{"formula": "Sn4Ir4Ca3 (100) surface", "sg": "I-43m", "case": "d_slab = 8.0 Å", "xc": "r²SCAN", "surface energy [J/m²]": 1.39}
{"formula": "CaLa2RuO6", "sg": "P21/c", "xc": "HSE06", "remark": "doubtful", "computed widest gap near the Fermi level [eV]": 1.984}
{"formula": "α-dicobalt silicide", "case": "point defect Ge_Co (site 1 of 2), 1-in-16 replacement", "xc": "r²SCAN", "remark": "doubtful: it includes the strain energy of another functional's geometry", "substitution energy [eV]": 1.23}
{"formula": "CuZn2P2O8", "sg": "P-1", "case": "(001) surface, 12.3 Å film", "xc": "PBEsol+DMFT", "largest lasting moment of a d shell in the paramagnet [μB]": 0.870, "largest instantaneous moment of a d shell [μB]": 0.942}
{"formula": "Rh2CoSe2S2", "sg": "Imma", "xc": "PBEsol", "formation energy [eV per atom]": -0.46}
{"formula": "CuGe2As3 (010) surface", "sg": "Cc", "case": "d_slab = 11.9 Å", "xc": "vdW-DF2", "work function [eV]": 4.88}
{"formula": "YNb2Ru3", "sg": "P4/mmm", "xc": "WC", "density of states within about 0.4 eV of the Fermi level [states/eV per atom]": 0.833}
{"formula": "phi-AgIn2", "sg": "I4/mcm", "case": "Ta substituting for In, 1 in 16", "xc": "r²SCAN", "density of states within about 0.4 eV of the Fermi level [states/eV per atom]": 0.435}
{"formula": "Sn2SSe3", "sg": "Pmn21", "case": "2D form, 1 monolayer", "xc": "PET-OMat-S+D3(BJ) (machine-learned potential)", "formation energy [eV per atom]": -0.33}
{"formula": "Al8Ag4Y", "sg": "C2/m", "case": "neutral point defect V_Al (14-fold site), 26-atom cell, μi = μi(pure element)", "xc": "PBEsol", "formation energy [eV]": 0.62}
{"formula": "Li2NaAsO4 (010) surface", "sg": "Pmn21", "case": "d_slab = 10.4 Å", "xc": "HISS", "computed band gap [eV]": 6.86}
{"formula": "zinc-blende ZnO", "case": "point defect H_O, 25% H-doped", "xc": "HSE06", "computed widest gap near the Fermi level [eV]": 3.236, "computed gap between filled and empty levels [eV]": 0.000, "lab value": "undoped ZnO (zinc blende, F-43m): band gap = 3.27 eV"}